Task: estimate the r²SCAN+rVV10 result for NaMoAl₂F₆ [Fm3̄m] (with the lattice vectors of NaMoTl₂F₆).
Answer: magnetic moment per atom 0.30 μ_B/atom

Q: What does evGW0@r²SCAN give for B₂AsSb [R3m]?
A: The computed Eg^dir is 2.261 eV.